DFT results

amorphous HfO₂ with 6.7×10¹⁴ OH/cm², reaction Hf(NMe2)4 → HfC8H24N4(H)* (in which the surface's O-H bond parts, with what it took from the surface in brackets; Hf(NMe2)4 = tetrakis(dimethylamido)hafnium) at a full inhibitor layer of hexamethyldisilazane (bound by SiMe3(NHSiMe3) + H* → SiC3H9* + SiC3H11N; 2.5 per nm²), 1.19 nm² cell | r2SCAN+rVV10 (remark: one patch of a glass that a learned potential made) | reacting N-H distance at the transition state: 1.32 Å | reacting O-H distance at the transition state: 1.21 Å
amorphous WO3 with 4.1 OH per nm² (a model of tungsten's native oxide), reaction Hf(NMe2)4 → HfC8H24N4(H2)* (in which the surface's O-H bond parts, with what it took from the surface in brackets; Hf(NMe2)4 = tetrakis(dimethylamido)hafnium) at a full inhibitor layer of (dimethylamino)trimethylsilane (bound by SiMe3(NMe2) + H* → SiC3H9* + C2H7N; 2.7 per nm²), less one molecule per cell,, 1.46 nm² cell | r2SCAN+rVV10 (remark: an unconfirmed saddle; one patch of a glass that a learned potential made) | shorter reacting N-H distance at the transition state: 1.02 Å | longer of the two N-H distances involved in the reaction at the transition state: 1.68 Å | shorter reacting O-H distance at the transition state: 1.04 Å | longer of the two O-H distances involved in the reaction at the transition state: 2.94 Å